According to r2SCAN+rVV10//rev-vdW-DF2, the reaction CH3CCH* → CH3CC* + H* on Al-terminated RuAl(100) (remark: not checked against measurements; the program warned about an electronic state) has a reaction energy (each species adsorbed separately) of 0.44 eV. According to DFT (r2SCAN), the F$_{O}$–Ge$_{Zr}$ pair in baddeleyite (zirconia) (charge -1, on the O site with 3 Zr at 2.05 to 2.16 Å) (remark: such values missed their lab check, which had only other elements) has an initial-state Zr 3d binding-energy shift from the perfect crystal (one atom 2.9 Å from the defect's centre) of -0.08 eV, an initial-state Zr 3d binding-energy shift from the perfect crystal (one atom 3.1 Å from the defect's centre) of 0.00 eV and an initial-state Zr 3d binding-energy shift from the perfect crystal (mean over 2 atoms 3.4 Å from the defect's centre) of -0.27 eV. At the ωB97M-V//r2SCAN+rVV10 level, the reaction Zn* + F* + Hdmae(g) → Zn(dmae)* + HF(g) (dmae = 2-dimethylaminoethoxide) at a top Zn atom (originally bonded to 4 F and 1 O) on fluorinated hexagonal wurtzite (P6_3mc) ZnO(10$\bar{1}$0) with 11.9 F/nm² (1.34 nm² cell) (remark: not checked against measurements; the surface is metastable, as it has a lower form) shows a reaction energy of the ligand's uptake of -1.03 eV. At the r2SCAN+rVV10 level, the reaction 1/2 F2(g) → F(surface) on Al(111) + 4.8 F/nm² (adsorbed on the bare surface) (0.83 nm² cell) (remark: this method missed its lab check; a rebuilt layer, which a real surface needn't reach) shows a mean reaction energy (from zero up to this coverage) of -4.54 eV and a mean reaction energy (from 3.6 per nm² up to this coverage) of -4.99 eV. According to HSE06 on r2SCAN geometries, a Zn atom (neighbours O at 1.92, 1.99 and 2.00 Å; H at 1.58 Å; nearest metal In at 3.02 Å; 1.58 Å from the defect) at an O vacancy holding one H (charge -1; as H on metal; the missing O was bonded to 1 In, 1 Ga and 2 Zn; nearest metals Zn at 1.6 Å, In at 2.0 Å, In at 2.2 Å, Zn at 2.3 Å and Ga at 3.0 Å) in amorphous In-Ga-Zn-O (In:Ga:Zn = 4:2:3) (remark: such values missed their lab check; a learned potential made the glass; it may ionize in a larger cell; metals trap two of the electrons, and in HSE06 such forms are almost never as stable as charge +1) has a quadrupole coupling C_Q of ⁶⁷Zn of -21.0 MHz and a field-gradient asymmetry η of 0.55. At the CCSD(T)//ωB97X-D3(BJ) level, the electron-induced fragmentation of gas-phase SbCl into Cl⁺, a neutral antimony atom and 2 outgoing electrons (remark: not checked against measurements) shows a thermochemical threshold energy at 0 K of 15.88 eV. At the r2SCAN-D4//ωB97X-D3(BJ) level, the process FSO$_{3}$H(g) + e⁻ → SO$_{2}$(OH)(g) + F⁺(g) + 2e⁻ (parent molecule: fluorosulfonic acid) (remark: not checked against measurements) shows a thermochemical threshold energy at 0 K of 21.93 eV. At the RPBE//rev-vdW-DF2 level, breakdown of CCHCHCCHC* into CCHCHC* and CHC* on an Ru(0001) surface carrying a preadsorbed O layer of 9.8 atoms per nm² (1.02 nm² cell) (remark: not checked against measurements) shows a reaction energy (each species adsorbed separately) of 0.33 eV. According to r2SCAN+rVV10//rev-vdW-DF2, PH* dissociation to H* and P* on the Mo(110) surface (remark: the same calculation in rev-vdW-DF2 missed its lab check) has an activation barrier from the adsorbed reactant of 0.22 eV. According to hybrid DFT (HSE06), vacant O site near the junction of Si$_{4}$O$_{5}$N$_{2}$ with the (001) surface of Si (0.6 Å into the amorphous Si4O5N2 from interface 1, at a site bonded to 2 Si) (remark: one site in one model; one charge is only metastable; this method missed its lab check) has a transition level above valence band of Si (0/-1) of 1.62 eV, a transition level below conduction band of Si (0/-1) of -0.49 eV, a transition level above valence band of amorphous Si4O5N2 (0/-1) of 4.09 eV, a transition level below conduction band of amorphous Si4O5N2 (0/-1) of 1.91 eV, a transition level above valence band of Si (-1/-2) of 1.94 eV and a transition level below conduction band of Si (-1/-2) of -0.81 eV. At the ωB97M-V/SMD//B3LYP-D4 level, the fourth transition state in the aqueous cleavage of the Si-N bond of Si(NH2)2(OH)-NHSiH3 (a cluster model of silicon nitride) by HF with H3O⁺ (3 further explicit waters, etchant at 1 mol/L, its parts already together, associative path; at this point: 3 H transfers) shows a Si-N Wiberg bond order (bond to the leaving group) of 0.61, an intrinsic atomic orbital charge on the central Si of 1.80 e and an intrinsic atomic orbital charge on the leaving N of -1.16 e. At the optB88-vdW//rev-vdW-DF2 level, the reaction Al(CH3)2ClF* → Al(CH3)2Cl* + F* on Al-terminated Al3Ta(110) (remark: this method puts whole depositions too far uphill) shows a reaction energy (each species adsorbed separately) of 0.38 eV. According to CCSD(T)//PBE0-D3(BJ), the gas-phase reaction SnMe3(iBu) → SnHMe3 + Me2C=CH2 (remark: not checked against measurements) has an activation enthalpy at 298 K (one step) of 299.3 kJ/mol. At the transition-state theory on RPBE//r2SCAN+rVV10 level, the reaction H* + H* → H2(g) (recombinative desorption) at the two atoms of one dimer (Si-H and Si-H) on H-covered Si0.5Ge0.5(001)-2×1, strained to the lattice of Si (−2.0%) (2.36 nm² cell) (remark: r2SCAN+rVV10 missed its lab check on barriers; one random arrangement of the alloy) shows a log10 of the rate constant of crossing the barrier in s⁻¹ (400 °C) of -4.7, a log10 of the rate constant of crossing the barrier in s⁻¹ (600 °C) of -0.5, a log10 of the rate constant of crossing the barrier in s⁻¹ (800 °C) of 2.1 and a log10 of the rate constant of crossing the barrier in s⁻¹ (1000 °C) of 3.9. According to transition-state theory on ωB97M-V//r2SCAN+rVV10, the reaction Ru(CO)3(tmm·H)* + H2 → RuH(CO)3* + tmm·H2 on β-Si3N4(0001) with 6.0 OH and 6.0 NH per nm², carrying the product of O-H* + Ru(tmm)(CO)3 → O-Ru(CO)3(tmm·H)* (1.50 nm² cell, gas at 10 Pa) (remark: not checked against measurements; the slab has a lower form; with estimated vibrations) has a log10 of the rate constant of the reaction from the adsorbed state in s⁻¹ (250 °C) of -3.0. According to HSE06 ΔSCF on r2SCAN+rVV10 geometries, a Mo atom (in CH3Cl3MoO; bonded to O and 3 Cl, and to 2 O of the surface) of the adsorbed product of the step O-MoCl4* + MeOH → O-MoCl3(OMe)* + HCl (earlier: MoCl5 binds at O-H and loses Cl as HCl) on SiO$_{2}$(101) (α-cristobalite, single SiOH: 4.9 nm⁻²) (coverage 0.61 per nm²) (remark: not checked against measurements; the product may have lower forms; about the mean of a spin-split line; functionals disagree widely; less sure for a transition metal in a compound) has a core-level Mo 3d5/2 binding-energy shift (relative to Mo bonded to 6 C in gaseous hexacarbonylmolybdenum) of 4.12 eV. At the DD-PBE0 on HSE06 geometries level, the N$_{i}$–N$_{i}$ pair in GaN (gallium nitride) (charge +1, spin 1/2, about C1 symmetry, nucleus: Ga with 4 N at 1.91 to 1.95 Å, 2.73 Å from the atom with the most spin) shows a quadrupole coupling eQVzz/h of ⁶⁹Ga of 14.3 MHz and a net spin on the atom (in its Voronoi cell) of 0.014 electrons. According to transition-state theory on ωB97M-V//r2SCAN+rVV10, the reaction Mo(CO)6 → Mo(CO)5* + CO at a full inhibitor layer of CF3COOH (bound by CF3COOH + OH* → C2O2F3* + H2O; 3.6 per nm²), less one molecule per cell, on amorphous Al$_{2}$O$_{3}$ with 7.2 OH per 100 Å² of surface (1.11 nm² cell, gas at 10 Pa) (remark: not checked against measurements; one patch of a glass that a learned potential made; the slab has a lower form; with estimated vibrations) has a log10 of the rate constant of the reaction from the adsorbed state in s⁻¹ (250 °C) of -3.5. At the rev-vdW-DF2//PBE0-D3(BJ) level, the gas-phase reaction cyclo[C(CH2CH3)(SiCl3)CHCHCHCH] → cyclo[C(CHCH3)CHCHCHCH] + SiHCl3 (remark: not checked against measurements) shows a reaction enthalpy at 298 K of 102.3 kJ/mol. At the hybrid DFT (HSE06) level, the point defect Al$_{Pb}$ in orthorhombic perovskite lead zirconate (Pbam, orthorhombic) (on the 4h site with 8 O neighbours at a mean 2.73 Å) (remark: a lower state may be missing; a further charge may be stable; not checked against measurements) shows a highest stable charge of 1 e. At the DFT (r2SCAN) level, an O atom (bonded to 1 In and 2 Ga; to 1 In and 3 Ga without the defect; 2.18 Å from the defect) at an O vacancy holding two H (charge 0; as two H on metals; the missing O was bonded to 2 In and 1 Ga; nearest metals In at 1.8 Å, Ga at 2.1 Å, In at 2.4 Å, Ga at 3.1 Å and Zn at 3.4 Å) in amorphous In-Ga-Zn-O (In:Ga:Zn = 3:1:2) (remark: such values missed their lab check; a learned potential made the glass; includes a lasting rearrangement of the glass) shows a quadrupole coupling C_Q of ¹⁷O of 2.74 MHz and a field-gradient asymmetry η of 0.35. At the HSE06-D3(BJ)//r2SCAN+rVV10 level, the reaction In(Me2amd)* + F* + H(Me2amd)(g) → In(Me2amd)2* + HF(g) (Me2amd = N,N'-dimethylacetamidinate) at a top In atom (originally bonded to 3 O and 3 F) on fluorinated In$_{2}$O$_{3}$(111) surface of the bixbyite phase at a F coverage of 3.4 nm⁻² (1.78 nm² cell) (remark: not checked against measurements; a state may be metastable) shows a reaction energy of the ligand's uptake of 0.28 eV. According to PBE0-D3(BJ)/SMD//B3LYP-D4 with no outer waters, the replacement of H₂O in [PtCl₂(H₂O)₂] by Cl⁻ to form [PtCl₃(H₂O)]⁻ in aqueous solution (remark: the same calculation in ωB97M-V/SMD missed its lab check; the method's mean absolute error on like measurements is 8.8 log units) has a log10 of the binding constant at 25 °C of 11.9. At the CCSD(T)//ωB97X-D3(BJ) level, the gas-phase dissociative electron attachment e⁻ + ZnEt(OH) → ZnEt + OH⁻ (remark: not checked against measurements) shows a thermochemical threshold energy at 0 K of 2.67 eV.